Simulation summary

We ran r²SCAN+rVV10 on Ti(OMe)4 adsorbed on amorphous HfO2 with 6.7 OH per nm² (molecular adsorption, coverage 0.84 nm⁻²) (remark: one small patch, and a learned potential made the glass; a bond of the surface opens) and found that its net Bader charge on the adsorbate is -0.07 e and its vacuum level shift on adsorption is -0.28 eV.
When the reaction S(g) → S(surface) on RuAl (110) surface, bare before adsorption, with 8.0 × 10¹⁴ S atoms/cm² adsorbed (surface unit cell of 1.00 nm²) is calculated with rev-vdW-DF2//r²SCAN+rVV10 (remark: r2SCAN+rVV10 missed its lab check; r2SCAN+rVV10's magnetism here may be an artefact), the mean reaction energy (from zero up to this coverage) is -5.16 eV.
We ran HSE06 on W on Ga's site in β-Ga2O3 in C2/m (on the Ga site with 6 O neighbours at a mean 2.00 Å, net spin 0 μB at charge +3 and 1 μB at charge +2) (remark: the host also self-traps holes; such values missed their lab check) and found that its emission width at 0 K (hole capture at charge +2) is 0.54 eV.
We ran ωB97M-V//ωB97X-D3(BJ) on electron-impact ion-pair formation from gas-phase MoO2Cl(NH2) giving MoO2(NH2)⁺ and Cl⁻ (remark: not checked against measurements) and found that its thermochemical threshold energy at 0 K is 9.22 eV.
We ran ωB97M(2)//PBE0-D3(BJ) on the gas-phase reaction AlBr2I → AlBr2 + I (remark: not checked against measurements) and found that its reaction enthalpy at 298 K is 329.2 kJ/mol.
We ran PBEsol on (Li, Ta)-codoped w-GaN with Li on 8.33% and Ta on 8.33% of cation sites (zero external stress, random alloy modelled by one Ga40Li4Ta4N48 SQS) (remark: not checked against measurements) and found that its electromechanical coupling kt² is 1.8 %.
We ran r²SCAN ΔSCF on r²SCAN+rVV10 geometries on a surface O atom (bonded to Si, and to Si of the adsorbate; 0.7 Å below the adsorbate-free surface's top heavy atom; one of 3 alike) beside the adsorbed product of the step O-H* + (O)2Si(SiCl3)Cl* → (O)3Si(SiCl3)* + HCl (earlier: Si2Cl6 binds at O-H and loses Cl as HCl, then the grafted group loses Cl as HCl to another O-H; SiCl3 = trichlorosilyl) on amorphous SiO2 with 4.1 OH per nm² (coverage 0.69 per nm²) (remark: its lab check passed, but had no case like this; one small patch, and a learned potential made the glass; the surface is metastable, as it has a lower form; the product may have lower forms) and found that its core-level O 1s binding energy (from the vacuum level of the adsorbate-free surface, calibrated to one measured line) is 538.26 eV, its core-level O 1s binding-energy shift (relative to the substrate's own line) is 0.05 eV, its initial-state part of the O 1s shift (relative to the substrate's own line) is 0.40 eV and its final-state (screening) part of the O 1s shift (relative to the substrate's own line) is -0.35 eV.
When Pt_Hf in monoclinic hafnium zirconate in Pc (total magnetic moment 0 μB for q = -2 and 1 μB for q = -3, metastable configuration at q = -2) is calculated with HISS (remark: it has rearranged away from the named sites; one charge is never the lowest (negative U)), the mass-weighted displacement ΔQ between the charge states (-2/-3) is 3.88 amu^½ Å and the largest displacement of an atom between the charge states (-2/-3) is 0.52 Å.